First-principles data

Compound	Symmetry	Case	Theory	Remark	Result
TaMoN	P4/nmm	-	r2SCAN	-	crystal density 13.06 g/cc; ΔE vs. competing phases 19 meV atom⁻¹; energy of cohesion 7.01 eV/atom; electronic DOS g(E_F) 0.23 per eV per atom
tetragonal Ca5Ge3F	I4/mcm, tetragonal	-	r2SCAN	-	phonon mean free path at which the normalized cumulative κ_L reaches 0.5 (BTE with r2SCAN, T = 300 K) 19.2 nm; four-phonon contribution to the total scattering rate of heat-carrying phonons at room temperature (BTE, r2SCAN) 9.8 %
ZrTiC	Imma	(011) surface	r2SCAN	-	surface energy per unit area 2.3 J m-2
Bi3Te2S	P-3m1	-	vdW-DF-cx	-	volume per atom 31 Å^3/atom
monoclinic Mn3Pt7 (201) surface	C2/m, monoclinic	-	r2SCAN	-	surface energy per unit area 2.0 J m-2
CsPrS2	P63/mmc	-	HSE06	4f levels left out	calculated electronic band gap 3.1 eV
monoclinic Hf2ZrO	Cc, monoclinic	-	r2SCAN	-	λ⟨ω²⟩ (r2SCAN) 104 meV²; r2SCAN logarithmically averaged phonon energy ħω_log 16.5 meV
rhombohedral Ce3VO6	R-3, rhombohedral	-	HSE06	-	calculated electronic band gap 1.4 eV
Cd2InMo3Se8	R-3m	-	HSE06	-	calculated electronic band gap 1.6 eV
cubic RuSn	P2_13, cubic	temperature: 300, grain: 50, mass of: Sn, mass: 72.6	Boltzmann equation in r2SCAN, with Sn's mass set to 72.6	-	κ_l,avg (300 K, BTE, r2SCAN, mass of one element modified) 5.40 W m-1 K-1; lattice thermal conductivity along the most conductive direction at room temperature (BTE, r2SCAN, atomic mass of one element changed) 5.40 W m-1 K-1; smallest principal component of the lattice thermal conductivity tensor at room temperature from the Boltzmann transport equation with r²SCAN and a modified mass for one element 5.40 W m-1 K-1; ratio of κ_ph along the most conductive direction to that along the least conductive at room temperature with one element assigned a different mass (Boltzmann transport, r²SCAN meta-GGA) 1.00; direction-averaged κ_L at room temperature without isotope scattering (r2SCAN phonon BTE, modified atomic mass for one element) 5.55 W m-1 K-1; average frequency-normalised phonon broadening at room temperature from Boltzmann transport in r2SCAN with a modified mass for one element 1.02 %
tetragonal Li2SrGeTe4	I-42m, tetragonal	-	perturbation theory (r2SCAN)	-	ε_inf specified in the AMSET settings 6.9
triclinic Hg3WO6	P-1, triclinic	-	a photodiode's simulation (drift-diffusion, with HSE06's gap and AMSET on r2SCAN's bands)	-	bandwidth (BW) as a photodiode 0.75 GHz; bandwidth-efficiency product (BEP) 0.75 GHz; saturation photocurrent density 81.2 A/cm²; quantum efficiency at a wavelength of 355 nm 100 %
Fe4Ni15Ge	P4/mmm	-	r2SCAN+DMFT at 600 K with a fixed double counting, paramagnetic, with an assumed rate for phonons	sensitive to the assumed scattering	DMFT Seebeck coefficient at 600 K 24.4 μV/K
Ca3Zn	Cmcm	-	r2SCAN	-	highest magnetic moment on any atom 0.10 Bohr magnetons; saturation magnetization 0.01 T; spin polarization ratio at the Fermi energy (absolute value) 3 %
1T-hafnium diselenide	-	-	r2SCAN+D4	-	highest directional κ_L at room temperature (r2SCAN+vdW) 11.5 W m-1 K-1
tetragonal Y5Co2Au	I4/mcm, tetragonal	-	r2SCAN	-	highest magnetic moment on any atom 1.23 Bohr magnetons; saturation magnetization 0.00 T; spin polarization ratio at the Fermi energy (absolute value) 0.00 %; energy gain of the FM state over the most stable alternative spin configuration -32 meV per magnetic atom